Relaxed structures from a DFT study of Cu on Zn's site in ZnTe (F-43m)

They can include metastable forms and reference structures, such as a clean host or a free molecule. Learned potentials proposed many of the starting structures, and made any amorphous part.

A periodic cell (CuTe128Zn127, charge -1), relaxed in DD-r2SCAN (12.7% exact exchange):
256
Lattice="-12.2229 12.2229 12.2229 12.2229 -12.2229 12.2229 12.2229 12.2229 -12.2229" pbc="T T T"
Te 10.695 10.694 -7.645
Te 7.636 13.753 -7.637
Zn 6.114 6.113 -6.115
Zn 9.168 9.17 -6.117
Zn 15.276 9.165 -6.117
Zn 6.107 12.227 -6.109
Zn 12.219 12.221 -6.117
Te 7.64 4.585 -4.584
Te 13.75 4.584 -4.584
Te 4.583 7.638 -4.584
Te 10.695 7.64 -4.585
Te 7.638 10.695 -4.584
Te 4.58 13.754 -4.583
Zn 12.222 3.056 -3.055
Zn 9.167 6.112 -3.056
Zn 15.277 6.113 -3.054
Zn 6.11 9.167 -3.055
Zn 12.222 9.167 -3.056
Zn 3.053 12.228 -3.053
Zn 9.167 12.222 -3.054
Zn 6.107 15.282 -3.05
Zn 18.337 3.053 -3.05
Zn 3.024 18.365 -3.016
Te 7.635 1.526 -1.528
Te 13.751 1.528 -1.527
Te 19.861 1.528 -1.528
Te 4.58 4.58 -1.528
Te 10.694 4.584 -1.527
Te 16.804 4.585 -1.527
Te 1.526 7.637 -1.528
Te 7.638 7.639 -1.527
Te 13.749 7.64 -1.526
Te 4.583 10.696 -1.527
Te 10.695 10.694 -1.526
Te 7.64 13.749 -1.527
Te 1.526 13.756 -1.528
Te 4.583 16.806 -1.528
Zn 12.221 -0.001 -0.001
Zn 18.339 0.003 0.003
Zn 3.043 3.041 -0.011
Zn 9.162 3.053 -0.002
Zn 15.276 3.059 0.004
Zn 21.386 3.05 0.003
Zn 6.107 6.108 -0.001
Zn 12.22 6.113 0.006
Zn 3.054 9.166 -0.001
Zn 9.168 9.165 0.006
Zn 0.002 12.229 -0.001
Zn 6.113 12.221 0.004
Zn 3.058 15.284 0.003
Zn 6.105 18.332 0.003
Zn 0.038 18.365 -0.03
Zn 3.024 21.351 -0.03
Te 13.751 -1.528 1.528
Te 19.861 -1.528 1.528
Te -1.528 1.528 1.528
Te 4.579 1.524 1.524
Te 10.694 1.527 1.527
Te 16.804 1.53 1.53
Te 1.526 4.58 1.526
Te 7.636 4.582 1.526
Te 13.749 4.586 1.532
Te -1.529 7.639 1.528
Te 4.581 7.639 1.527
Te 10.695 7.64 1.534
Te 1.527 10.696 1.528
Te 7.641 10.695 1.532
Te 4.585 13.749 1.53
Te 10.695 13.748 1.532
Te -1.528 13.754 1.526
Te 1.527 16.807 1.528
Te 1.525 22.915 1.513
Zn 3.043 -0.012 3.041
Zn 3.058 18.332 3.05
Zn -0.001 21.39 3.035
Zn 12.222 -3.056 3.056
Zn 18.337 -3.05 3.052
Zn 9.162 -0.002 3.053
Zn 15.276 0.004 3.059
Zn 21.386 0.003 3.05
Zn -0.006 3.052 3.053
Zn 6.106 3.051 3.051
Zn 12.217 3.059 3.059
Zn 18.328 3.061 3.061
Zn -3.061 6.113 3.059
Zn 3.053 6.107 3.053
Zn 9.163 6.109 3.062
Zn 15.266 6.123 3.071
Zn -0.001 9.167 3.056
Zn 6.114 9.162 3.059
Zn 12.222 9.167 3.076
Zn -3.055 12.227 3.053
Zn 3.059 12.221 3.059
Zn 9.178 12.211 3.07
Zn 0.005 15.282 3.053
Zn 6.116 15.274 3.061
Te 7.64 -4.584 4.585
Te 13.75 -4.585 4.584
Te 4.581 -1.529 4.58
Te 10.694 -1.527 4.584
Te 16.804 -1.527 4.585
Te 1.526 1.525 4.58
Te 7.637 1.526 4.582
Te 13.749 1.531 4.586
Te -1.529 4.585 4.585
Te 4.581 4.582 4.582
Te 10.695 4.584 4.584
Te 16.802 4.587 4.587
Te -4.588 7.64 4.586
Te 1.528 7.639 4.584
Te 7.638 7.64 4.584
Te 13.748 7.642 4.599
Te -1.529 10.696 4.584
Te 4.586 10.695 4.586
Te 10.696 10.693 4.599
Te 1.528 13.75 4.585
Te 7.642 13.747 4.587
Te -4.583 13.753 4.582
Te -1.528 16.809 4.58
Te 4.585 16.805 4.585
Te -4.582 19.863 4.58
Te 1.527 19.863 4.578
Zn 6.114 -6.115 6.113
Zn 9.167 -3.057 6.112
Zn 15.277 -3.055 6.112
Zn 6.108 -0.002 6.107
Zn 12.22 0.006 6.113
Zn -3.061 3.059 6.113
Zn 3.053 3.052 6.108
Zn 9.164 3.061 6.109
Zn 15.266 3.07 6.123
Zn -0.002 6.112 6.113
Zn 6.116 6.109 6.109
Zn 12.183 6.142 6.142
Zn 18.319 6.123 6.123
Zn 9.197 9.128 6.142
Zn -3.062 9.17 6.113
Zn 3.06 9.165 6.113
Zn 0 12.222 6.113
Zn 6.125 12.211 6.123
Zn -3.055 15.282 6.108
Zn 3.059 15.276 6.113
Zn 9.178 15.264 6.123
Zn 0.002 18.336 6.106
Te 4.583 -4.584 7.639
Te 10.695 -4.585 7.64
Te 1.526 -1.529 7.638
Te 7.639 -1.527 7.639
Te 13.749 -1.526 7.64
Te -1.529 1.528 7.639
Te 4.581 1.526 7.639
Te 10.695 1.533 7.64
Te -4.588 4.586 7.64
Te 1.528 4.583 7.639
Te 7.638 4.583 7.64
Te 13.747 4.598 7.642
Te -1.53 7.64 7.64
Te 4.588 7.64 7.64
Te 16.791 7.642 7.642
Te -4.59 10.695 7.64
Te 1.529 10.695 7.64
Te 7.653 10.693 7.642
Te 4.586 13.749 7.64
Te 10.696 13.736 7.642
Te -7.64 13.751 7.64
Te -1.529 13.751 7.639
Te 10.73 7.675 7.676
Te 13.714 10.659 7.676
Zn 9.197 6.142 9.128
Zn 9.168 -6.117 9.17
Zn 15.276 -6.117 9.165
Zn 6.111 -3.056 9.167
Zn 12.222 -3.056 9.167
Zn 3.054 -0.001 9.166
Zn 9.168 0.006 9.165
Zn -0.001 3.055 9.167
Zn 6.114 3.059 9.162
Zn 12.222 3.076 9.167
Zn -3.062 6.113 9.17
Zn 3.061 6.113 9.165
Zn -6.133 9.167 9.167
Zn -0.001 9.167 9.167
Zn 6.131 9.167 9.167
Cu 12.222 9.167 9.167
Zn -3.062 12.222 9.165
Zn 3.061 12.222 9.17
Zn 9.197 12.192 9.207
Zn -6.116 15.275 9.162
Te 10.695 -7.645 10.695
Te 7.639 -4.584 10.696
Te 4.583 -1.528 10.696
Te 10.695 -1.526 10.694
Te 1.527 1.528 10.696
Te 7.641 1.531 10.694
Te -1.529 4.583 10.695
Te 4.586 4.586 10.694
Te 10.697 4.598 10.693
Te -4.59 7.64 10.695
Te 1.529 7.64 10.694
Te 7.653 7.642 10.693
Te 13.714 7.675 10.659
Te -7.655 10.693 10.693
Te -1.53 10.694 10.694
Te 4.588 10.695 10.695
Te 10.73 10.659 10.659
Zn 6.108 -6.109 12.227
Zn 12.219 -6.117 12.222
Zn 3.053 -3.053 12.229
Zn 9.167 -3.054 12.222
Zn 0.002 -0.002 12.229
Zn 6.114 0.004 12.221
Zn -3.055 3.053 12.227
Zn 3.059 3.059 12.221
Zn 9.178 3.07 12.211
Zn 0 6.112 12.222
Zn 6.125 6.123 12.211
Zn -3.062 9.165 12.221
Zn 3.061 9.17 12.221
Zn 9.197 9.206 12.192
Zn -6.127 12.211 12.211
Zn 12.183 12.192 12.193
Te 7.64 -1.527 13.75
Te 4.585 1.53 13.749
Te 1.528 4.585 13.749
Te 7.642 4.587 13.747
Te 4.586 7.64 13.748
Te 10.696 7.642 13.736
Te -4.588 10.694 13.749
Te 7.636 -7.638 13.753
Te 4.581 -4.583 13.755
Te 1.527 -1.528 13.756
Te -4.583 4.582 13.753
Te -7.64 7.64 13.751
Te -1.529 7.639 13.751
Zn 6.107 -3.05 15.282
Zn 3.058 0.003 15.285
Zn 0.005 3.052 15.282
Zn 6.116 3.061 15.274
Zn -3.055 6.107 15.282
Zn 3.059 6.113 15.276
Zn 9.178 6.123 15.264
Zn -6.115 9.162 15.275
Te 4.583 -1.528 16.807
Te 1.527 1.528 16.807
Te -1.528 4.58 16.809
Te 4.585 4.585 16.805
Zn 6.105 0.003 18.332
Zn 3.058 3.05 18.332
Zn 0.002 6.106 18.336
Zn 3.024 -3.016 18.365
Zn 0.038 -0.03 18.365
Te -4.582 4.58 19.863
Te 1.526 4.578 19.863
Zn 3.024 -0.03 21.351
Zn -0.001 3.035 21.39
Te 1.525 1.513 22.916

A periodic cell (CuTe128Zn127, net moment 1 μB), relaxed in r2SCAN:
256
Lattice="-12.2286 12.2286 12.2286 12.2286 -12.2286 12.2286 12.2286 12.2286 -12.2286" pbc="T T T"
Te 10.703 10.698 -7.648
Zn 12.235 6.118 -6.121
Zn 9.171 9.171 -6.12
Zn 9.171 15.276 -6.123
Zn 6.115 18.34 -6.117
Te 7.642 4.591 -4.591
Te 13.759 4.589 -4.588
Te 19.87 4.58 -4.58
Te 10.702 7.645 -4.591
Te 7.64 10.698 -4.591
Te 10.701 13.752 -4.591
Te 7.641 16.802 -4.598
Zn 6.12 3.059 -3.058
Zn 12.228 3.06 -3.06
Zn 18.338 3.052 -3.054
Zn 3.058 6.114 -3.057
Zn 9.172 6.117 -3.061
Zn 15.286 6.115 -3.057
Zn 6.111 9.171 -3.062
Zn 12.231 9.171 -3.062
Zn 3.056 12.228 -3.058
Zn 9.17 12.226 -3.061
Zn 6.115 15.283 -3.06
Zn 3.071 18.345 -3.055
Te 4.589 4.587 -1.529
Te 10.699 4.589 -1.531
Te 16.807 4.58 -1.527
Te 1.528 7.642 -1.527
Te 7.642 7.645 -1.531
Te 13.757 7.644 -1.53
Te 4.585 10.699 -1.53
Te 10.7 10.698 -1.531
Te 1.535 13.763 -1.527
Te 7.643 13.753 -1.531
Te 4.605 16.822 -1.527
Te 1.542 19.874 -1.526
Zn 6.162 -0.02 0.018
Zn 3.07 3.05 0.001
Zn 15.272 3.05 -0.001
Zn 9.171 3.058 0
Zn 21.4 3.051 0
Zn 0.003 6.109 0
Zn 6.116 6.116 0.001
Zn 12.226 6.116 -0.001
Zn 18.34 6.11 0
Zn 3.057 9.171 0
Zn 9.171 9.171 0
Zn 0.003 12.233 0
Zn 6.116 12.227 -0.001
Zn 12.226 12.227 0.001
Zn 3.07 15.293 -0.001
Zn 0.008 18.347 -0.001
Te -1.526 1.524 1.526
Te 4.605 1.52 1.527
Te 10.693 1.531 1.534
Te 16.802 1.522 1.527
Te 1.535 4.58 1.527
Te 7.644 4.589 1.531
Te 13.753 4.587 1.529
Te 19.868 4.58 1.527
Te -1.528 7.64 1.527
Te 4.585 7.644 1.53
Te 10.7 7.645 1.532
Te 1.528 10.701 1.528
Te 7.642 10.698 1.532
Te -1.526 13.763 1.527
Te 4.589 13.756 1.529
Te 10.699 13.753 1.531
Te 1.54 16.821 1.527
Te -1.525 19.874 1.526
Zn 6.162 -3.039 3.037
Zn 15.263 -0.009 3.049
Zn 3.079 18.352 3.049
Zn 3.071 -0.002 3.055
Zn 9.149 0.004 3.061
Zn 21.4 -0.005 3.052
Zn 0.004 3.052 3.054
Zn 6.115 3.06 3.06
Zn 12.222 3.059 3.058
Zn 18.336 3.051 3.053
Zn 3.056 6.115 3.058
Zn 9.17 6.117 3.062
Zn 15.285 6.114 3.057
Zn -0.002 9.173 3.056
Zn 6.111 9.172 3.062
Zn 12.231 9.171 3.062
Zn -3.056 12.233 3.055
Zn 3.058 12.229 3.057
Zn 9.172 12.226 3.062
Zn 0.006 15.292 3.053
Zn 6.12 15.284 3.058
Zn 0.008 21.401 3.053
Te 4.605 -1.53 4.578
Te 10.693 -1.524 4.588
Te 16.802 -1.53 4.579
Te 1.535 1.525 4.582
Te 7.641 1.541 4.598
Te 13.751 1.529 4.586
Te 19.868 1.521 4.578
Te -1.528 4.58 4.58
Te 4.583 4.589 4.588
Te 10.701 4.591 4.591
Te 16.812 4.583 4.583
Te 1.524 7.643 4.585
Te 7.64 7.645 4.591
Te 13.764 7.644 4.591
Te -1.53 10.702 4.582
Te 4.578 10.699 4.591
Te 10.702 10.698 4.592
Te 1.53 13.76 4.583
Te 7.642 13.752 4.591
Te -1.525 16.822 4.578
Te 4.591 16.814 4.586
Te 1.54 19.873 4.579
Zn 6.12 -6.115 6.116
Zn 12.227 -6.117 6.117
Zn 18.338 -6.111 6.11
Zn 3.07 -3.056 6.107
Zn 9.171 -3.057 6.115
Zn 15.272 -3.058 6.107
Zn 0.004 -0.003 6.11
Zn 6.115 0.003 6.117
Zn 12.222 0.001 6.116
Zn 18.336 -0.004 6.108
Zn 3.055 3.058 6.115
Zn 9.171 3.066 6.124
Zn 15.284 3.056 6.113
Zn -0.006 6.113 6.113
Zn 6.108 6.118 6.121
Zn 12.232 6.118 6.119
Zn -3.057 9.171 6.114
Zn 3.043 9.173 6.122
Zn 9.171 9.171 6.12
Zn -6.109 12.229 6.113
Zn -0.001 12.232 6.112
Zn 6.11 12.225 6.119
Zn -3.057 15.295 6.105
Zn 3.059 15.287 6.113
Zn 9.171 15.277 6.124
Te 13.759 -7.646 7.646
Te 4.589 -4.586 7.644
Te 10.699 -4.588 7.647
Te 16.807 -4.584 7.637
Te 1.535 -1.53 7.637
Te 7.644 -1.527 7.647
Te 13.753 -1.529 7.644
Te 4.584 1.531 7.646
Te 10.701 1.534 7.648
Te 16.812 1.525 7.64
Te 1.522 4.585 7.643
Te 13.764 4.589 7.646
Te -1.536 7.638 7.641
Te 4.573 7.644 7.649
Te 10.703 7.645 7.648
Te -4.579 10.705 7.641
Te 7.639 10.698 7.648
Te -7.637 13.757 7.643
Te -1.528 13.77 7.63
Te 4.579 13.754 7.646
Te 7.639 4.593 7.65
Te -7.624 7.645 7.651
Te 1.509 10.698 7.651
Te 10.703 13.75 7.651
Zn 12.235 -9.178 9.176
Zn 9.172 -6.119 9.174
Zn 6.116 -3.056 9.173
Zn 12.226 -3.058 9.173
Zn 3.056 0 9.172
Zn 9.17 0.004 9.174
Zn -0.006 3.055 9.171
Zn 6.108 3.063 9.175
Zn 12.232 3.062 9.175
Zn -3.08 6.111 9.168
Zn 3.035 6.123 9.18
Zn 9.171 6.12 9.177
Zn -6.066 9.154 9.192
Zn -0.049 9.19 9.191
Zn 6.105 9.172 9.176
Zn 12.237 9.17 9.176
Zn -9.15 12.22 9.18
Zn -3.035 12.232 9.168
Zn 3.042 12.226 9.174
Zn 9.171 12.223 9.177
Te 10.702 -7.649 10.702
Te 7.642 -4.589 10.702
Te 4.585 -1.528 10.701
Te 10.7 -1.526 10.702
Te 1.524 1.527 10.7
Te 7.64 1.534 10.702
Te -1.536 4.583 10.695
Te 4.573 4.592 10.702
Te 10.703 4.591 10.702
Te 1.496 7.648 10.705
Te 7.638 7.645 10.703
Te -4.517 7.665 10.722
Te -7.611 10.695 10.705
Te -1.598 10.678 10.722
Te 4.572 10.698 10.702
Te 10.704 10.698 10.703
Te 1.509 13.749 10.702
Te -10.688 13.751 10.702
Te -4.579 13.76 10.695
Te 7.639 13.752 10.702
Zn 3.057 -3.057 12.229
Zn 9.171 -3.057 12.229
Zn 6.111 0.005 12.229
Zn -3.058 3.057 12.229
Zn 3.043 3.065 12.23
Zn 9.171 3.063 12.229
Zn -6.066 6.134 12.211
Zn -0.049 6.134 12.246
Zn 6.105 6.119 12.23
Zn -9.147 9.171 12.229
Cu -3.057 9.172 12.229
Zn 3.032 9.171 12.229
Zn 9.171 9.171 12.229
Zn -12.22 12.224 12.23
Zn -0.049 12.209 12.21
Zn 6.105 12.224 12.228
Te -1.598 7.664 13.735
Te -4.517 10.678 13.735
Te 4.585 -4.587 13.756
Te 1.529 -1.53 13.758
Te 7.642 -1.526 13.756
Te 4.578 1.534 13.756
Te -4.579 4.583 13.762
Te 1.509 4.594 13.755
Te 7.639 4.591 13.755
Te -7.612 7.648 13.752
Te 4.572 7.645 13.755
Te -10.687 10.698 13.755
Te 1.496 10.695 13.752
Te 7.638 10.697 13.755
Zn 9.17 -6.119 15.283
Zn 6.116 -3.058 15.284
Zn 3.058 0 15.286
Zn -0.001 3.055 15.289
Zn 6.11 3.062 15.283
Zn -3.036 6.111 15.289
Zn 3.042 6.116 15.283
Zn 9.171 6.12 15.28
Zn -0.049 9.154 15.266
Zn 6.105 9.17 15.281
Te 7.644 -4.588 16.811
Te 4.589 -1.528 16.814
Te 1.53 1.526 16.817
Te 7.642 1.534 16.809
Te -1.528 4.573 16.827
Te 4.579 4.589 16.811
Te -4.579 7.638 16.817
Te 1.509 7.645 16.806
Te 7.639 7.645 16.809
Zn 0.006 -0.004 18.349
Zn 3.059 3.056 18.344
Zn 3.07 -3.058 18.351
Te 1.54 -1.53 19.878

A periodic cell (CuTe128Zn127, charge -1), relaxed in r2SCAN:
256
Lattice="-12.2286 12.2286 12.2286 12.2286 -12.2286 12.2286 12.2286 12.2286 -12.2286" pbc="T T T"
Te 10.7 10.7 -7.648
Te 7.64 13.759 -7.641
Zn 6.117 6.116 -6.118
Zn 9.172 9.174 -6.12
Zn 15.283 9.169 -6.12
Zn 6.11 12.233 -6.112
Zn 12.225 12.227 -6.12
Te 7.643 4.587 -4.586
Te 13.757 4.586 -4.586
Te 4.585 7.642 -4.586
Te 10.7 7.644 -4.587
Te 7.642 10.7 -4.586
Te 4.583 13.761 -4.585
Zn 12.228 3.057 -3.057
Zn 18.346 3.054 -3.051
Zn 9.171 6.115 -3.058
Zn 15.284 6.115 -3.056
Zn 6.113 9.172 -3.057
Zn 12.228 9.172 -3.057
Zn 3.055 12.234 -3.054
Zn 9.171 12.228 -3.056
Zn 6.11 15.289 -3.051
Zn 3.025 18.374 -3.017
Te 13.757 1.529 -1.528
Te 19.872 1.528 -1.529
Te 4.583 4.582 -1.529
Te 10.699 4.586 -1.528
Te 16.812 4.587 -1.528
Te 1.527 7.641 -1.529
Te 7.642 7.643 -1.528
Te 13.756 7.644 -1.526
Te 4.585 10.701 -1.528
Te 10.7 10.699 -1.526
Te 1.527 13.763 -1.529
Te 7.643 13.756 -1.528
Te 4.584 16.815 -1.529
Zn 12.227 -0.001 -0.001
Zn 18.348 0.003 0.003
Zn 3.045 3.043 -0.012
Zn 9.167 3.054 -0.002
Zn 15.283 3.06 0.004
Zn 21.396 3.052 0.003
Zn 6.11 6.11 -0.002
Zn 12.225 6.116 0.006
Zn 3.056 9.17 -0.001
Zn 9.172 9.169 0.006
Zn 0.002 12.234 -0.001
Zn 6.117 12.227 0.004
Zn 3.059 15.291 0.003
Zn 6.108 18.34 0.003
Zn 0.039 18.374 -0.031
Zn 3.025 21.361 -0.031
Te 13.757 -1.528 1.529
Te 19.872 -1.529 1.528
Te -1.529 1.528 1.528
Te 4.581 1.525 1.525
Te 10.698 1.527 1.527
Te 16.812 1.531 1.531
Te 1.527 4.582 1.526
Te 7.64 4.584 1.527
Te 13.756 4.588 1.533
Te -1.53 7.642 1.529
Te 4.584 7.642 1.528
Te 10.7 7.643 1.534
Te 1.528 10.701 1.529
Te 7.644 10.699 1.533
Te -1.529 13.761 1.526
Te 4.587 13.756 1.531
Te 1.527 16.815 1.528
Te 1.525 22.926 1.513
Zn 3.045 -0.012 3.043
Zn -0.001 21.4 3.037
Zn 12.228 -3.057 3.057
Zn 18.346 -3.051 3.054
Zn 9.167 -0.002 3.054
Zn 15.283 0.004 3.06
Zn 21.396 0.003 3.052
Zn -0.007 3.054 3.054
Zn 6.108 3.052 3.052
Zn 12.222 3.061 3.061
Zn 18.337 3.062 3.062
Zn -3.062 6.116 3.061
Zn 3.054 6.11 3.054
Zn 9.168 6.111 3.063
Zn 15.273 6.126 3.072
Zn -0.001 9.172 3.057
Zn 6.117 9.165 3.061
Zn 12.228 9.172 3.078
Zn -3.056 12.233 3.054
Zn 3.06 12.227 3.061
Zn 9.182 12.217 3.072
Zn 0.005 15.289 3.054
Zn 6.119 15.281 3.062
Zn 3.059 18.34 3.052
Te 7.643 -4.587 4.587
Te 13.757 -4.587 4.586
Te 4.583 -1.529 4.582
Te 10.699 -1.528 4.586
Te 16.812 -1.528 4.587
Te 1.527 1.526 4.582
Te 7.64 1.527 4.584
Te 13.756 1.532 4.588
Te -1.53 4.587 4.587
Te 4.583 4.584 4.584
Te 10.7 4.587 4.587
Te 16.81 4.59 4.59
Te -4.59 7.644 4.588
Te 1.529 7.643 4.586
Te 7.643 7.643 4.587
Te 13.754 7.646 4.602
Te -1.53 10.7 4.586
Te 4.589 10.699 4.588
Te 10.702 10.698 4.602
Te -4.585 13.759 4.584
Te 1.529 13.756 4.587
Te 7.646 13.753 4.59
Te -1.529 16.817 4.582
Te 4.587 16.812 4.588
Te -4.584 19.872 4.582
Te 1.527 19.872 4.58
Zn 6.117 -6.118 6.117
Zn 9.171 -3.058 6.115
Zn 15.284 -3.056 6.115
Zn 6.11 -0.002 6.11
Zn 12.225 0.006 6.116
Zn -3.062 3.06 6.117
Zn 3.054 3.054 6.11
Zn 9.168 3.063 6.112
Zn 15.273 3.072 6.126
Zn -0.002 6.115 6.115
Zn 6.119 6.111 6.112
Zn 12.188 6.146 6.146
Zn 18.328 6.126 6.126
Zn 9.202 9.132 6.146
Zn -3.064 9.174 6.116
Zn 3.062 9.169 6.116
Zn 0 12.228 6.115
Zn 6.128 12.217 6.126
Zn -3.056 15.289 6.11
Zn 3.06 15.283 6.117
Zn 9.182 15.271 6.126
Zn 0.002 18.345 6.109
Te 4.585 -4.586 7.642
Te 10.7 -4.588 7.644
Te 1.527 -1.529 7.641
Te 7.642 -1.528 7.643
Te 13.756 -1.527 7.644
Te -1.53 1.529 7.642
Te 4.584 1.527 7.642
Te 10.7 1.534 7.644
Te -4.59 4.588 7.644
Te 1.529 4.586 7.643
Te 7.643 4.587 7.643
Te 13.754 4.601 7.646
Te -1.531 7.644 7.644
Te 4.591 7.644 7.644
Te 16.798 7.646 7.646
Te -4.592 10.7 7.644
Te 1.53 10.699 7.644
Te 7.658 10.698 7.646
Te 10.702 13.742 7.646
Te -7.645 13.756 7.643
Te -1.53 13.757 7.643
Te 4.589 13.755 7.644
Te 10.74 7.684 7.684
Te 13.715 10.659 7.684
Zn 9.202 6.146 9.132
Zn 9.172 -6.12 9.174
Zn 15.283 -6.12 9.169
Zn 6.114 -3.057 9.172
Zn 12.228 -3.057 9.172
Zn 3.056 -0.001 9.17
Zn 9.172 0.006 9.169
Zn -0.001 3.057 9.172
Zn 6.117 3.061 9.166
Zn 12.228 3.078 9.172
Zn -3.064 6.116 9.174
Zn 3.062 6.116 9.169
Zn -6.135 9.172 9.172
Zn -0.001 9.171 9.172
Zn 6.134 9.172 9.172
Cu 12.228 9.172 9.172
Zn -3.064 12.227 9.169
Zn 3.062 12.227 9.174
Zn 9.202 12.197 9.211
Zn -6.119 15.282 9.166
Te 10.7 -7.649 10.7
Te 7.642 -4.587 10.701
Te 4.585 -1.528 10.701
Te 10.7 -1.527 10.7
Te 1.528 1.529 10.701
Te 7.644 1.532 10.699
Te -1.53 4.586 10.701
Te 4.589 4.588 10.699
Te 10.702 4.601 10.698
Te -4.592 7.643 10.7
Te 1.53 7.644 10.699
Te 7.658 7.646 10.698
Te 13.715 7.684 10.659
Te -7.659 10.698 10.698
Te -1.531 10.699 10.699
Te 4.591 10.7 10.7
Te 10.74 10.659 10.659
Te -4.59 13.755 10.699
Zn 6.11 -6.112 12.233
Zn 12.225 -6.12 12.227
Zn 3.055 -3.054 12.234
Zn 9.171 -3.056 12.228
Zn 0.002 -0.002 12.234
Zn 6.117 0.004 12.227
Zn -3.056 3.054 12.233
Zn 3.06 3.06 12.227
Zn 9.182 3.072 12.217
Zn 0 6.115 12.228
Zn 6.128 6.126 12.217
Zn -3.064 9.169 12.227
Zn 3.062 9.174 12.227
Zn 9.202 9.211 12.198
Zn -6.13 12.217 12.217
Zn 12.188 12.197 12.198
Te 10.702 7.646 13.742
Te 7.64 -7.641 13.759
Te 4.583 -4.585 13.761
Te 1.527 -1.529 13.763
Te 7.643 -1.528 13.756
Te -1.529 1.526 13.761
Te 4.587 1.531 13.756
Te -4.585 4.584 13.759
Te 1.529 4.587 13.756
Te 7.646 4.59 13.754
Te -7.645 7.643 13.756
Te -1.53 7.643 13.757
Te 4.589 7.644 13.755
Te -4.59 10.699 13.755
Zn 6.11 -3.051 15.29
Zn 3.059 0.003 15.292
Zn 0.005 3.054 15.29
Zn 6.119 3.062 15.281
Zn -3.056 6.11 15.289
Zn 3.06 6.116 15.283
Zn 9.182 6.126 15.271
Zn -6.119 9.165 15.282
Te 4.584 -1.529 16.816
Te 1.527 1.528 16.816
Te -1.529 4.582 16.817
Te 4.587 4.587 16.813
Zn 6.108 0.003 18.34
Zn 3.059 3.052 18.34
Zn 0.002 6.109 18.345
Zn 3.025 -3.018 18.374
Zn 0.039 -0.031 18.374
Te -4.584 4.582 19.873
Te 1.527 4.58 19.872
Zn 3.025 -0.031 21.361
Zn -0.001 3.037 21.4
Te 1.525 1.513 22.926
